First-principles data

amorphous oxide with a metal composition of In:Ga:Zn = 3:1:1, Ga atom (bonded to 4 O; 3.42 Å from the defect) at an O vacancy (charge +2; the missing O was bonded to 3 In; nearest metals In at 2.4 Å, In at 2.5 Å, In at 3.0 Å, Zn at 3.1 Å and In at 3.2 Å) by r2SCAN (remark: not checked against measurements; a learned potential made the glass; without the cell's charged background, about 0.2 eV higher per unit of positive charge; with the core hole its sign may differ) -> Ga 1s binding energy shift in the initial-state approximation, relative to the Ga mean in the pristine film -0.07 eV, Ga 1s binding energy shift without final-state effects, relative to the same atom in the absence of the defect 0.07 eV
an Al vacancy near the interface of Al2O3 on Al0.25Ga0.75N(0001), 3.4 Å into the Al0.25Ga0.75N from interface 1, the Ga face, (0001), of Al0.25Ga0.75N against Al2O3, at a site bonded to 4 N by TASK (remark: one site in one model; the same calculation in HSE06 missed its lab check) -> spacing of the (q/q−1) and (q+1/q) charge transition levels, U_eff = ε(q/q−1) − ε(q+1/q), at q = -1 0.49 eV, spacing of the (q/q−1) and (q+1/q) charge transition levels, U_eff = ε(q/q−1) − ε(q+1/q), at q = -2 0.66 eV
a-MgSiO3, reaction Mg-O + NH3 → Mg-NH2 + H-O of one molecule with one Mg-O bond, saddle-point configuration, typical Mg–O bond 1.96 Å, attacked Mg with 4 O, leaving O bonded to 1 Si and 3 Mg, angles to the bond 90°, 95° and 156° by r2SCAN+rVV10 (remark: a learned potential made the glass; other bonds change too; the attacked bond doesn't fully break) -> Bader charge on the attacked Mg atom 1.70 e, net atomic charge of the leaving O from Bader analysis -1.49 e, Bader charge on the N atom of the molecule -1.58 e, Bader charge on the transferred H atom 0.61 e
layered hexagonal (held flat) ZnO with S on 4.17% of the anion sites, stress-free, Zn48O46S2 cell by LDA (remark: not checked against measurements) -> energy relative to the wurtzite phase 145.0 meV per formula unit
C2H5 on Mo(110) with 3.6 preadsorbed PF3 per nm², surface cell area 1.12 nm² by rev-vdW-DF2 (remark: this method missed its lab check on clean surfaces) -> formation energy relative to CH4(g) and H2(g) 0.20 eV, change in adsorption energy relative to the clean surface (positive = weaker binding) -0.20 eV
Si2N2O in Cmc21, #36, sinoite structure, axes c < b < a, shear on (001) along [010], other stresses relaxed by r2SCAN -> ε_⊥ (normal to the slip plane) at shear strain γ = 21% 1.9 %, ε_⊥ (normal to the slip plane) at shear strain γ = 22.8% 2.2 %, ε_⊥ (normal to the slip plane) at shear strain γ = 23.2% 2.3 %, ε_⊥ (normal to the slip plane) at shear strain γ = 23.6% 2.4 %, ε_⊥ (normal to the slip plane) at shear strain γ = 24.1% 2.5 %, ε_⊥ (normal to the slip plane) at shear strain γ = 24.5% 1.8 %
H_i near the a-HfO2/a-Al2O3 interface, site in a-Al2O3 at 1.9 Å from interface no. 1, bound to 1 O in the +1 state and to 2 Al in the -1 state by HISS (remark: one site in one model; a metastable level in HSE06; the H stays a proton, with its electrons on the stack's own atoms; not converged with the cell's size; the same calculation in HSE06 missed its lab check) -> thermodynamic charge-state transition energy (0/-1) measured from the valence band top of amorphous HfO2 2.90 eV
individual tungsten adatom on a two-monolayer pseudomorphic molybdenum film on Ta(110) by RPBE (remark: the same calculation in r2SCAN+rVV10 missed its lab check on metal adatoms; the added element's arrangement is assumed) -> adsorption energy relative to the free atom (negative = bound) -5.954 eV
α-cristobalite SiO2(101) with 4.9 F per nm², ligand transfer F* + SnCl4 → Cl* + SnFCl3, which hands Cl to a top Si atom (originally bonded to 3 O and 1 F), 1.63 nm² cell by transition-state theory on ωB97M-V//r2SCAN+rVV10 (remark: r2SCAN+rVV10 missed its lab check on barriers) -> log10 of the rate in s⁻¹ at which a free site reacts over the barrier with the gas at 1 Torr, 150 °C -14.4, log10 of the rate in s⁻¹ at which a free site reacts over the barrier with the gas at 1 Torr, 250 °C -11.6, log10 of the rate in s⁻¹ at which a free site reacts over the barrier with the gas at 1 Torr, 350 °C -9.6, log10 of the rate constant (s⁻¹) from the adsorbed state at 150 °C -7.1, log10 of the rate constant (s⁻¹) from the adsorbed state at 250 °C -3.6, log10 of the rate constant (s⁻¹) from the adsorbed state at 350 °C -1.2
amorphous In-Ga-Zn oxide (In:Ga:Zn = 4:2:3), H atom (neighbours Zn at 1.57 Å (which has 3 O), In at 2.16 Å (5 O); nearest O at 2.81 and 2.98 Å) at an O vacancy holding one H (charge 0; as H on metal; the missing O was bonded to 3 In and 1 Zn; nearest metals In at 1.9 Å, In at 2.4 Å, Zn at 2.5 Å, In at 2.6 Å and Zn at 3.6 Å) by LAK on r2SCAN geometries (remark: a learned potential made the glass; it may ionize in a larger cell; this form is never the stable one in HSE06) -> s contribution to the local spin moment in the PAW sphere 0.025 electrons
Sb/graphene (single adatom) by rev-vdW-DF2 (remark: not checked against measurements) -> adsorption energy relative to the free atom (negative = bound) -0.181 eV
In dangling bond on an In atom backed by two As and two O, near the interface of Al2O3 with In-terminated InAs(001), 1.0 Å into the InAs from interface 1, the upper cation-terminated (001) face of InAs against Al2O3, total charge 0, reaction: In• + HF → In-F + H by r2SCAN (remark: one path at one site in one model; the released atom ends up bonded, not free; an end point may not be fully relaxed; may include a change elsewhere in the stack; the path dips below its start; the reactants have a lower arrangement; a carrier stays in the bands, so the reacting atoms have another charge; only H's modes are counted; not checked against measurements) -> zero-point energy of the transition state minus that of the reactant state, with hydrogen -0.140 eV, ΔE_ZPE‡ (forward, D) -0.099 eV, ZPVE correction to the reverse reaction barrier with H -0.072 eV, ΔZPE of the reverse barrier with deuterium -0.051 eV, ΔZPE of reaction for H -0.068 eV, ΔE_ZPE (reaction, D) -0.048 eV
reaction Ti(CH3CH(CH2)CH3)CpCl2* → Ti(CH3C(CH2)CH3)CpCl2* + H* on Al-terminated γ-TiAl(110) by harmonic transition-state theory on optB88-vdW//rev-vdW-DF2 (remark: the same calculation in rev-vdW-DF2 missed its lab check on barriers; the barrier may be far too high, as the path may not begin at the reactant's lowest pose; further bonds break past the saddle) -> log10(k_f/s⁻¹) at 200 °C 6.9, log10(k_f/s⁻¹) at 300 °C 7.9, log10(k_f/s⁻¹) at 400 °C 8.7, lg(k_rev/s⁻¹) at 300 °C, site-normalised, unit coverages 9.1
reaction Ti(N(CH3)2)4(g) + Si2H6(g) → TiSi2(s) + 2 HN(CH3)2(g) + 2 CH3NCH2(g) + 3 H2(g) by ωB97M-V with measured sublimation enthalpies and rev-vdW-DF2's formation energy of the solid (remark: this method missed its lab check) -> ΔH_rxn(298 K) 1.00 eV
Ge-I, Co in an interstitial position, charge state +1, 2 unpaired electrons, free-carrier scattering neglected, defect concentration 1 × 10²⁰ cm⁻³ by HSE06 (partly with r2SCAN force constants) + T-matrix and Boltzmann transport (remark: the same calculation in r2SCAN missed its lab check on dopants that give free carriers; leaves out scattering by the defect's spin or reorientation) -> phonon thermal conductivity at 200 K 79.5 W m-1 K-1, phonon thermal conductivity at 400 K 40.7 W m-1 K-1, phonon thermal conductivity at 600 K 27.3 W m-1 K-1
Ta2N in P-31m, interstitial S, S takes a site of N and pushes that atom out, under 1 bar of S2, if no compound forms by RPBE on rescaled r2SCAN geometries (remark: not checked against measurements; the lowest interstitial has a host atom off its site, which may take a high barrier to reach; in the undisturbed crystal it would dissolve less, bind to vacancies more strongly and perhaps move faster) -> log₁₀ solubility of S (S/host atomic ratio) at 100 °C -39.3, log₁₀ solubility of S (S/host atomic ratio) at 400 °C -24.2, log₁₀ solubility of S (S/host atomic ratio) at 800 °C -17.2
amorphous oxide with a metal composition of In:Ga:Zn = 4:1:1, In atom (bonded to 5 O; 3.14 Å from the defect) at an O vacancy (charge +2; the missing O was bonded to 3 In; nearest metals In at 2.3 Å, In at 2.5 Å, In at 2.8 Å, In at 3.0 Å and In at 3.1 Å) by HSE06 on r2SCAN geometries (remark: such values missed their lab check, which had only other elements; a learned potential made the glass) -> ¹¹⁵In NQCC (C_Q) 311 MHz
hydroxylated anatase TiO2(001) surface (4.7 terminal OH/nm²), intact adsorbed trimethyl(pyrrolidino)silane, surface coverage 0.78 nm⁻² by r2SCAN on r2SCAN+rVV10 geometries (remark: the real surface's full reconstruction is left out; at best metastable, as a reacted form is lower) -> change in the vacuum energy level from the adsorbate-free to the adsorbate-covered surface -0.71 eV
a-InGaO (In:Ga = 1:2), O atom (bonded to 1 In and 2 Ga; 3.64 Å from the defect) at an O vacancy (charge +2; the missing O was bonded to 1 In and 2 Ga; nearest metals Ga at 1.7 Å, Ga at 2.0 Å, In at 2.5 Å, Ga at 3.0 Å and Ga at 3.0 Å) by HSE06 on r2SCAN geometries (remark: such values missed their lab check; a learned potential made the glass) -> C_Q(¹⁷O) 4.84 MHz
otherwise clean InN(10-10), reaction NH2* → NH* + H* (decomposition of an adsorbed fragment; the group's H moves to a surface N atom that is three or more bonds from its site, and its N atom bonds to a surface In atom that is two bonds from its site) at two bonded surface atoms (In-NH2 and N-H), 1.61 nm² cell by HSE06-D3(BJ)//r2SCAN+rVV10 (remark: r2SCAN+rVV10 missed its lab check on barriers; the surface rearranged as it relaxed) -> activation energy E_a 1.44 eV, reverse reaction barrier 1.25 eV
clean m-ZrO2(-111), F atom (bonded to N; one of 3 alike) of intact adsorbed NF3, surface coverage 0.75 nm⁻² by PBEsol ΔSCF on r2SCAN+rVV10 geometries (remark: its lab check passed, but had no case like this; at best metastable, as a reacted form is lower; less sure, as electrons probably drifted into a level that the hole pulls down) -> binding energy E_b of the fluorine 1s level with respect to the vacuum level of the surface without adsorbates (calibrated to one measured line) 693.71 eV
Bi-doped 4H-SiC (P6₃mc, 1.56% of C sites substituted, 7.6×10²⁰ cm⁻³), neutral dopant array, 4 Si nearest neighbours, h site, unrelaxed cell (undoped r2SCAN lattice), site symmetry 3m by r2SCAN (remark: the same calculation in HSE06 missed its lab check; another form is close in energy, and other methods may prefer it) -> relative change in optical effective mass due to spin-orbit coupling for the undoped host with rigid bands at the same electron density 0.0 %
clean Ir(111) surface, band of the antisymmetric N-C stretch of CH3 bonded to N (mixed with the rock of CH3 bonded to N; the higher in wavenumber of 2 such; one mode per cell) at the reacting site after the step SiMe3* → SiMe2* + Me* (earlier: SiMe3(NMe2) dissociates at its bond to NMe2), cell area 1.0 nm² by rev-vdW-DF2 (remark: such values missed their lab check in r2SCAN+rVV10; the product may have lower forms) -> harmonic wavenumber 1106 1/cm
hexagonal GaN, Ga-site B neighboring Ga-site Fe, net spin moment: 5 μB for charge 0, 4 μB for charge -1 by DD-r2SCAN -> (−/0) defect level above the top of the valence band 2.91 eV, (−/0) defect level below the bottom of the conduction band 0.78 eV
H-terminated Si(110) except at the reaction site, reaction Cl* + H* → HCl(g) (recombinative desorption) at two top atoms that face each other across a trough (Si-Cl and Si-H), 1.25 nm² surface cell by RPBE//r2SCAN+rVV10 (remark: not checked against measurements) -> reaction energy to the separated products 2.61 eV, energy change of reaction up to the adsorbed products 2.61 eV, energy required to desorb the gaseous product -0.01 eV
(001)-oriented polar orthorhombic Hf0.5Zr0.5O2 (space group Pca2_1) between short-circuited oxygen-terminated RuO2(100) electrodes, 8 cation planes thick, ordered alloy, rutile RuO2 strained to fit the film, abrupt single-domain model, polarization counted from cubic fluorite, with 1/2 O added and 1/2 H added for each outermost cation at its top interface, polarized toward the top interface by RPBE on r2SCAN+rVV10 geometries (remark: not checked against measurements; sensitive to spin; sensitive to spin in the reference capacitor; the reference film became distorted at an interface) -> Δ(E_CBM − E_F) at the top interface relative to the stoichiometric termination 1.59 eV
a-InGaO (In:Ga = 1:5), O atom (bonded to 3 Ga at 1.84 to 2.15 Å), quenched structure 8, no defects by HSE06 on r2SCAN geometries (remark: such values missed their lab check; a learned potential made the glass) -> C_Q(¹⁷O) 5.22 MHz
β-Si3N4, Si-site Mg neighboring Si on the N site, charge -2, spin 1/2, on the N site with 3 Si at a mean 1.74 Å, about Cs symmetry, nucleus: Mg with 4 N at 1.89 to 2.29 Å and 1 Si at 2.46 Å, part of the defect, 2.46 Å from the atom with the most spin by PBEsol on HSE06 geometries (remark: the isotropic part lacks core polarization) -> ²⁵Mg isotropic hyperfine coupling constant -8.69 MHz, anisotropic ²⁵Mg hyperfine coupling constant b (A∥ = a + 2b) -2.26 MHz
N on Si's site with added H near the interface of nitrided SiO2 on Si(001), 2.6 angstroms inside the silicon from interface 1 by HSE06 (remark: one site in one model; the passivant doesn't stay bonded at the defect; this method missed its lab check) -> 29Si isotropic hyperfine interaction at the main spin-bearing atom, charge state +1 -245.1 MHz
hexagonal La2O3, La-site Al neighboring La-site Y, charge 0, C1 but nearly Cs symmetry, local vibrational mode: the 2nd highest of 4, mostly of atoms other than the defect's Al by RPBE at r2SCAN's lattice (remark: its lab check passed, but had no case like this) -> harmonic wavenumber 658 1/cm
4H-SiC, Si-site Sc neighboring a Si monovacancy, on two quasi-cubic Si lattice sites, total spin moment 1 μB in the 0 charge state and 2 μB in the -1 charge state by HSE06 (remark: the same atoms are lower as another defect; the spin is unsure; may be a broken-symmetry spin state; such energies were too low in their lab check) -> vertical optical emission energy, conduction band to defect, charge 0 before capture 1.60 eV, vertical electron photoionization energy of the defect in charge state -1 2.41 eV, vertical emission energy for radiative capture of a hole by the defect in charge state -1 0.73 eV, vertical optical transition energy for hole ionization at q = 0 1.54 eV
gaseous SbMe2(tBu), name: (tert-butyl)dimethylantimony by CCSD(T)//ωB97X-D3(BJ) (remark: not checked against measurements) -> first vertical ionization energy 8.07 eV, IE_ad 7.62 eV